r2SCAN run on SrCaMgTeO6 (Pc) finished: enthalpy of formation = -2.54 eV per atom
r2SCAN run on K2ThTe3 (C2/m) finished: enthalpy of formation = -1.50 eV per atom
r2SCAN run on Mg2ZnAs2 (P3m1) finished: enthalpy of formation = -0.60 eV per atom
r2SCAN run on hexagonal LiZr36 (P-6m2), ISPIN = 1 finished: enthalpy of formation = 0.08 eV per atom
r2SCAN+U run on orthorhombic Li2MnGeO4 (Pmn21) finished: enthalpy of formation = -2.18 eV per atom
r2SCAN+rVV10 run on cubic monocalcium aluminate (Fd-3m) finished: enthalpy of formation = -3.23 eV per atom; vs lab value: CaAl2O4 (P21/c): formation enthalpy -3.4394 eV/atom (298 K)
r2SCAN run on orthorhombic MnCoAl5 (Cmcm) finished: enthalpy of formation = -0.31 eV per atom
r2SCAN+D4 run on orthorhombic Si2Se (Pmmn) finished: enthalpy of formation = -0.09 eV per atom